According to a mean-field microkinetic model on r²SCAN+rVV10//rev-vdW-DF2 (worse than guessing on published processes), thermal ALD of Mo on Mo(321) using MoO<sub>2</sub>Cl<sub>2</sub> and HCOOH (doses: 10 Pa for 2 s then 100 Pa for 10 s, with 5 s purges) (remark: this model missed its lab check; every site acts as a step edge in the model; saturation is unsure, as dense layers rebuild the surface; no growth of Mo, with solid MoO2 favoured; that may be false, as this functional puts deposition too far uphill; not yet steady) has a net Mo growth per cycle (200 °C) of 0.00 atoms/nm².

At the a mean-field microkinetic model on optB88-vdW//rev-vdW-DF2 (worse than guessing on published processes) level, thermal ALD of MoSi2 on Si-terminated tetragonal MoSi2(112) from MoF5, then SiH4, then H2 (doses: 10 Pa for 2 s then 100 Pa for 10 s then 100 Pa for 10 s, with 5 s purges) (remark: this model missed its lab check; growth from the precursor alone may be false; saturation is unsure, as dense layers rebuild the surface; unlimited, CVD-like growth from an endless supply of gas, off the film's composition; the amount may depend on the film's assumed reach) shows a net Mo growth per cycle (300 °C) of 4.7 atoms/nm² and a net Si growth per cycle (300 °C) of 4.0 atoms/nm².

According to a mean-field microkinetic model on rev-vdW-DF2 (worse than guessing on published processes), thermal ALD of Mo3Si on Si-terminated Mo3Si(110) from Mo((CH3)3CN)2(N(CH3)2)2, then SiH3N(CH3)2 (doses: 10 Pa for 2 s then 100 Pa for 10 s, with 5 s purges) (remark: this model missed its lab check; growth from the precursor alone may be false; the model has no sink for the precursor's carbon, so any that stays limits growth; saturation is unsure, as dense layers rebuild the surface; unlimited, CVD-like growth from an endless supply of gas, off the film's composition, with solid C favoured; the amount may depend on the film's assumed reach; the precursor alone deposits more if its residues can form a compound; the cycles swing, perhaps falsely, and their mean is taken) has a net Mo growth per cycle (400 °C) of 250 atoms/nm² and a net Si growth per cycle (400 °C) of 490 atoms/nm².